formula & space group & case & theory & remark & result \\
\hline
wurtzite AlN & P63mc & Mg on Al's site next to Zr on Al's site, in its lowest form at each charge & DD-r2SCAN & not checked against measurements & lowest principal value of the elastic dipole (positive if it expands the crystal) (charge -1, Fermi level at the valence band top) 5.4 eV; middle principal value of the elastic dipole (positive if it expands the crystal) (charge -1, Fermi level at the valence band top) 27.3 eV; highest principal value of the elastic dipole (positive if it expands the crystal) (charge -1, Fermi level at the valence band top) 29.2 eV \\
α-Al$_{2}$O$_{3}$ & - & Os atom occupying an Al lattice site, lowest-energy structure taken separately for each charge & HSE06 hybrid DFT & the supercell may bias an open shell's anisotropy; not checked against measurements & lowest principal value of the elastic dipole (positive if it expands the crystal) (charge 0) 11.8 eV; middle principal value of the elastic dipole (positive if it expands the crystal) (charge 0) 12.2 eV; highest principal value of the elastic dipole (positive if it expands the crystal) (charge 0) 12.2 eV \\
polar orthorhombic HfO$_{2}$ & Pca2$_{1}$ & Sc atom occupying a Hf lattice site adjacent to a missing O atom, lowest-energy structure taken separately for each charge & r2SCAN meta-GGA & not checked against measurements & lowest principal value of the elastic dipole (positive if it expands the crystal) (charge -1, Fermi level at the valence band top) -4.1 eV; middle principal value of the elastic dipole (positive if it expands the crystal) (charge -1, Fermi level at the valence band top) -3.1 eV; highest principal value of the elastic dipole (positive if it expands the crystal) (charge -1, Fermi level at the valence band top) 1.5 eV \\
monoclinic ZrO2 & P21/c & Al on Zr's site next to Al on Zr's site, in its lowest form at each charge & DD-r2SCAN & not checked against measurements & lowest principal value of the elastic dipole (positive if it expands the crystal) (charge 0) -30.7 eV; middle principal value of the elastic dipole (positive if it expands the crystal) (charge 0) -14.1 eV; highest principal value of the elastic dipole (positive if it expands the crystal) (charge 0) -1.7 eV \\
alpha-quartz SiO$_{2}$ & P3$_{2}$21 & Ga atom occupying a Si lattice site adjacent to a Sn atom occupying a Si lattice site, lowest-energy structure taken separately for each charge & DD-r2SCAN & the supercell may bias an open shell's anisotropy; not checked against measurements & lowest principal value of the elastic dipole (positive if it expands the crystal) (charge 0) 1.5 eV; middle principal value of the elastic dipole (positive if it expands the crystal) (charge 0) 2.0 eV; highest principal value of the elastic dipole (positive if it expands the crystal) (charge 0) 9.8 eV \\